crystal, symmetry, method, formation energy [eV per atom]
Nd8CoGa3, "P63mc, no. 186", PBE, -0.3
ZrTaSi2, "Pmmm, no. 47", PBEsol, -0.4